Computed values

Within rev-vdW-DF2, CH$_2$CCH(ads) on the mixed Ni–Si termination of NiSi(010) (unit cell edges b < a < c) is found to have a shortest C-Si distance (adsorbate C, surface Si) of 1.90 Å, a shortest C-Ni distance (adsorbate C, surface Ni) of 2.16 Å, an internal C-H bond length of the adsorbate of 1.10 Å and a maximum C-C bond length within the adsorbate of 1.49 Å.
Within rev-vdW-DF2, Co(cyclo[C(CHCH3)CHCHCHCH])(EtCp) adsorbed on Si-terminated CoSi2(111) precovered with 16.1 Si per nm² (1.49 nm² cell) is found to have a shortest C-Si distance (adsorbate C, surface Si) of 1.97 Å, a maximum C-C bond length within the adsorbate of 1.53 Å and a r$_{max}$(Co–C), adsorbate-internal bonds of 2.09 Å.
CH$_2$C(ads) on the mixed Mo–Si termination of tetragonal MoSi$_2$(110) was studied in rev-vdW-DF2, where its shortest C-Si distance (adsorbate C, surface Si) equals 1.88 Å, its shortest C-Mo distance (adsorbate C, surface Mo) equals 2.29 Å, its C–C bond length in the adsorbate equals 1.41 Å and its internal C-H bond length of the adsorbate equals 1.09 Å.